Calculated properties

the reaction SiHN(C(CH3)(NCH(CH3)2))(CH(CH3)2)* → iPr-amd* + SiH* on Si-terminated CoSi2(111) (iPr-amd: N,N'-diisopropylacetamidinate) was studied in harmonic transition-state theory on optB88-vdW//rev-vdW-DF2 (remark: the same calculation in rev-vdW-DF2 missed its lab check on barriers), where its log10(k_1/s⁻¹), forward step, T = 200 °C equals 1.7, its log10(k_1/s⁻¹), forward step, T = 300 °C equals 3.7, its log10(k_1/s⁻¹), forward step, T = 400 °C equals 5.1 and its log10 of the backward rate constant in site⁻¹ s⁻¹ at 300 °C and unit coverages equals 5.2.
A Si atom (bonded to 4 Cl) of intact adsorbed SiCl4 on uncovered (111) face of rhodium (surface concentration Γ = 1.01 nm⁻²) was studied in r2SCAN ΔSCF on r2SCAN+rVV10 geometries (remark: not checked against measurements; at best metastable, as a reacted form is lower), where its XPS chemical shift of Si 2p3/2 vs. Si bonded to 4 Cl in SiCl₄(g) (adsorbate-free surface work function added) equals -1.58 eV, its initial-state contribution to ΔCEBE(Si 2p3/2) w.r.t. Si bonded to 4 Cl in an isolated SiCl₄ molecule, with the work function φ of the adsorbate-free slab added equals 1.11 eV and its screening contribution ΔE_scr to the Si 2p3/2 XPS shift from Si with 4 Cl nearest neighbours in SiCl₄ vapour, after adding the surface's pre-adsorption work function equals -2.69 eV.
An oxygen divacancy (V_O–V_O) in hafnon (hafnium silicate) (charge -1, spin 1/2, about C1 symmetry, nucleus: Si with 3 O at 1.69 to 1.70 Å, 3.02 Å from the atom with the most spin) was studied in DFT-HSE06 (remark: this charge is never the stable one), where its Voronoi spin population of the atom equals 0.089 electrons, its spin-up minus spin-down s occupation in the atom's PAW sphere equals -0.008 electrons, its N_p↑ − N_p↓ in the atom's PAW sphere equals 0.004 electrons and its N_d↑ − N_d↓ in the atom's PAW sphere equals 0.012 electrons.
Ta3B2 in P4/mbm (r2SCAN structure) was studied in LAK, where its ρ₀λ product along a (constant mean free path approximation) equals 18.3 ×10⁻¹⁶ Ω m², its resistivity–mean free path product for transport along c, constant-λ approximation equals 11.8 ×10⁻¹⁶ Ω m² and its ρ·λ (constant-MFP model, with ρ taken as 3/Tr σ) equals 15.4 ×10⁻¹⁶ Ω m².
CH2C(CH2)NH adsorbed on Ni/Si-terminated NiSi(010) (axes b < a < c) was studied in rev-vdW-DF2, where its shortest interfacial C–Si bond, adsorbate C to surface Si equals 1.92 Å, its shortest interfacial C–Ni bond, adsorbate C to surface Ni equals 2.19 Å, its shortest interfacial N–Si bond, adsorbate N to surface Si equals 1.81 Å, its maximum C-H bond length within the adsorbate equals 1.10 Å, its maximum C–C bond distance in the adsorbate equals 1.49 Å and its carbon–nitrogen bond length in the adsorbate equals 1.37 Å.
an interstitially incorporated O₂ molecule in amorphous gallium-zinc oxide (Ga:Zn molar ratio of 1:5) (next to a void, where at charge 0 it settles as molecular O₂ in the triplet state, one O lacking metal bonds and the other forming a 2.47 Å bond to Zn) was studied in DFT-HSE06 (remark: a learned potential made the glass; not checked against measurements, and a related check on crystals missed; one site in one model; includes a lasting rearrangement of the glass), where its effective electron correlation energy (U) equals -0.14 eV.
Within DFT (LDA), layered hexagonal (held flat) AlN with Sc on 33.3% of the cation sites (clamped to the wurtzite phase's (0001) plane at +1% biaxial strain, one quasi-random Al32Sc16N48 cell) (remark: not checked against measurements) is found to have an energy above the wurtzite film of 117.0 meV per formula unit.
Within ωB97X-D3(BJ), gaseous SnH2(vinyl) (name: dihydrido(vinyl)tin) is found to have a net atomic charge of tin in the Hirshfeld scheme of 0.31 e, a Hirshfeld charge of each terminal hydrogen attached directly to the central tin of -0.09 e, a Hirshfeld (stockholder) charge on the ethenyl ligand of -0.13 e, a Hirshfeld N_α − N_β for the Sn atom of 0.77, a Hirshfeld atomic spin population of each lone hydrogen atom on the central tin of 0.06 and a spin population on the CH=CH2 group (Hirshfeld) of 0.12.